Computed values

## Pb₂OF₂ (No. 137)
r2SCAN+rVV10 results
theoretical density: 8.35 g/cm³
E_compound − E_competing phases: -1 meV atom⁻¹
E_coh: 4.23 eV per atom
expt.: density = 8.16 g/cm³ (single crystal, measured density)

## ZrPd₂ (No. 139)
r2SCAN meta-GGA results
theoretical density: 9.80 g/cm³
E_compound − E_competing phases: 12 meV atom⁻¹
E_coh: 5.42 eV per atom
density of states at the Fermi level: 0.58 per eV per atom

## CsCd₄As₃ (No. 123)
r2SCAN meta-GGA results
theoretical density: 5.95 g/cm³

## CsGaGe₂O₆ (No. 20)
r2SCAN meta-GGA results
theoretical density: 4.12 g/cm³
E_coh: 4.76 eV per atom